At the LAK on r2SCAN geometries level, an O atom (neighbours In at 2.05 Å (which has 3 O), In at 2.06 Å (5 O), In at 2.09 Å (4 O); 4.13 Å from the defect) at an O vacancy (charge +1; the missing O was bonded to 2 In and 1 Zn; nearest metals In at 2.1 Å, Zn at 2.4 Å, Zn at 2.8 Å, Zn at 3.7 Å and Ga at 4.0 Å) in amorphous InGaZnO4 of low density (4.75 g/cm³) (remark: a learned potential made the glass; this form is never the stable one in HSE06) shows an atomic s spin population ρs in the PAW sphere of 0.006 electrons and a l = 1 projected spin population in the atom's PAW augmentation sphere of 0.062 electrons.
According to DFT-r2SCAN, an H atom (neighbours Zn at 1.76 Å (which has 3 O), Ga at 1.80 Å (3 O); nearest O at 2.64 and 2.67 Å) at an O vacancy holding one H (charge 0; as H on metal; the missing O was bonded to 2 Ga and 1 Zn; nearest metals Ga at 1.8 Å, Zn at 2.0 Å, Ga at 2.4 Å, Ga at 2.6 Å and Zn at 3.2 Å) in amorphous Ga-Zn-O with Ga:Zn = 2:1 (remark: a learned potential made the glass; it may ionize in a larger cell; this form is never the stable one in HSE06) has an atomic s spin population ρs in the PAW sphere of 0.026 electrons.
According to LAK on r2SCAN geometries, an O atom (neighbours Ga at 1.81 Å (which has 4 O), Ga at 1.87 Å (3 O), Ga at 2.12 Å (5 O); 3.41 Å from the defect) at an O vacancy holding one H (charge 0; as H on metal; the missing O was bonded to 2 Ga and 2 Zn; nearest metals Zn at 1.8 Å, Ga at 1.9 Å, Ga at 2.0 Å, Zn at 2.2 Å and Ga at 3.3 Å) in amorphous Ga-Zn-O with Ga:Zn = 5:1 (remark: a learned potential made the glass; it may ionize in a larger cell; this form is never the stable one in HSE06) has an atomic s spin population ρs in the PAW sphere of 0.010 electrons and a l = 1 projected spin population in the atom's PAW augmentation sphere of 0.041 electrons.
At the LAK on r2SCAN geometries level, an O atom (neighbours Ga at 1.85 Å (which has 4 O), Ga at 1.90 Å (4 O), Ga at 1.93 Å (3 O); 3.18 Å from the defect) at an O vacancy holding one H (charge 0; as H on metal; the missing O was bonded to 1 Ga and 3 Zn; nearest metals Zn at 1.8 Å, Zn at 1.9 Å, Ga at 1.9 Å, Ga at 2.9 Å and Zn at 3.0 Å) in amorphous Ga-Zn-O with Ga:Zn = 1:1 (remark: a learned potential made the glass; it may ionize in a larger cell; this form is never the stable one in HSE06) shows an atomic s spin population ρs in the PAW sphere of 0.011 electrons and a l = 1 projected spin population in the atom's PAW augmentation sphere of 0.040 electrons.
According to DFT-r2SCAN, an O atom (neighbours Ga at 1.86 Å (which has 3 O), Ga at 1.90 Å (4 O), In at 2.48 Å (5 O); 3.23 Å from the defect) at an O vacancy holding one H (charge 0; as H on metal; the missing O was bonded to 1 In, 2 Ga and 1 Zn; nearest metals Ga at 1.9 Å, Zn at 2.1 Å, Ga at 2.5 Å, In at 2.7 Å and Ga at 3.3 Å) in amorphous In-Ga-Zn oxide (In:Ga:Zn = 2:3:1) (remark: a learned potential made the glass; it may ionize in a larger cell; this form is never the stable one in HSE06) has an atomic s spin population ρs in the PAW sphere of 0.011 electrons and a l = 1 projected spin population in the atom's PAW augmentation sphere of 0.063 electrons.